Computed values

Within HSE, Ba_Mg in rutile magnesium fluoride is found to have a d_min(Ba–F), q = +1 of 2.36 Å, a displacement of Ba from the lattice site in charge state +1 of 0.40 Å, a d_min(Ba–F), q = 0 of 2.37 Å and a displacement of Ba from the lattice site in charge state 0 of 0.24 Å.